Calculated properties

SrMn2P2 (P-3m1, #164) was studied in LDA, where its density of electronic states g(E) within roughly 0.2 eV on either side of the Fermi level equals 0.845 states/eV per atom, its spin polarisation in the vicinity of the Fermi level equals -15.78 % and its max. atomic spin moment ms equals 1.210 Bohr magnetons.
Within PBE, macedonite (PbTiO3) ((001) in-plane biaxial strain of +0.5%) (remark: doubtful: it relaxed to a cell whose proportions differ from the given one's by over 8%) is found to have an electron effective mass of 1.03 m_e.
Within r²SCAN, Be2Zn3S4Se (R3m, #160) ([11-20] axis strained uniaxially by +2.4%) is found to have a theoretical direct gap Eg,dir of 3.332 eV.
Within PBE, KSbO2S (P4mm) (+2.25% shear strain between [001] and [110]) is found to have an average nearest-neighbour interatomic distance of 2.241 Å, a shortest center-to-vertex distance in the K coordination polyhedron of 2.773 Å and a distance from potassium to the furthest atom in its first coordination sphere of 2.809 Å.
In the lab, unstrained GeS2 (amorphous) shows an optical gap of 3.07 eV (298 K, Tauc gap). GeS2 (P42/nmc, #137) ((001) in-plane biaxial strain of -4.5%) was studied in HSE06@PBE, where its theoretical VBM–CBM gap equals 2.5 eV.
Within PBE+D3(BJ), CdPb4Se5 (I-4m2, #119) (remark: doubtful) is found to have a mh* (harmonic average over directions) of 0.604 m_e.
TlAlH4 (I4/mcm, #140) was studied in r²SCAN (remark: doubtful: it includes the strain energy of another functional's geometry), where its formation energy per atom equals 0.1 eV/atom.
Sc3CdC (Pm-3m, #221) was studied in PET-MAD-S 1.6 (machine-learned potential), where its mean atomic volume equals 19 Å^3/atom.
AlVN2H (P-6m2) (+2% biaxial strain in the (0001) plane, other dimensions held) was studied in PBEsol, where its average nearest-neighbour interatomic distance equals 1.842 Å, its shortest center-to-vertex distance in the V coordination polyhedron equals 2.056 Å and its distance from vanadium to the furthest atom in its first coordination sphere equals 2.056 Å.
Pb2ZrSnO6 (P4mm, #99) (ordered P4mm structure with 67% unlike-atom pairs) was studied in r²SCAN, where its mean atomic volume equals 14 Å^3/atom.
Within PBE, InBN2 (R3m, #160) (remark: doubtful) is found to have a one-third of the trace of the high-frequency dielectric tensor of 8.314.
Cs2LiInBr6 (P4/mmm, #123) (ordered P4/mmm structure with 67% unlike-atom pairs) was studied in PBEsol, where its E − E(Fm-3m ordering) equals 22.07 meV/atom.
MoSb (P-6m2, #187) was studied in r²SCAN (remark: without LO-TO splitting), where its maximum zone-center phonon frequency (no LO-TO splitting) equals 249 cm⁻¹.
Within SevenNet-l3i5 (machine-learned potential), NaLaHfTiO6 (F-43m, #216) is found to have a mean atomic volume of 13 Å^3/atom.
hexagonal ZnSe was studied in SevenNet-0 (machine-learned potential), where its second-order elastic constant C44 equals 19.77 GPa.
ZnSnO3 (R32) was studied in PBEsol, where its formation energy per atom equals -1.6 eV/atom.
Within SevenNet-0 (machine-learned potential), MnPtCoNi5 (Pmmm, #47) is found to have a formation energy per atom of 0.0 eV/atom.
Within mBJ, ordered Sn0.625Ge0.375O (P4mm, #99) (ordered P4mm structure with 50% unlike-atom pairs) is found to have an electron effective mass of 0.33 m_e.
ZnO (F-43m, #216) ([111] axis strained uniaxially by +1.6%) was studied in PBE+D3(BJ), where its ΔE vs. the undeformed cell equals 1.483 meV/atom and its uniaxial stress (tension positive) equals 2.607 GPa.
CoNi3Si8 (C2/m) (+1.5% biaxial strain in the (010) plane) was studied in PW91, where its density of electronic states g(E) within roughly 0.4 eV on either side of the Fermi level equals 0.232 states/eV per atom.
A sheet of PtSe2 (-1% biaxial strain in its plane) was studied in r²SCAN, where its theoretical VBM–CBM gap equals 1.5 eV.
HfTiV2O8 (Cm) was studied in PBEsol, where its formation energy per atom equals -2.8 eV/atom.
Al2NP (P-6m2, #187) was studied in B3PW91, where its theoretical VBM–CBM gap equals 1.5 eV.
Sr2GaAl2Ge (Pmm2) was studied in PET-OMat-S (machine-learned potential), where its B0 equals 44 GPa.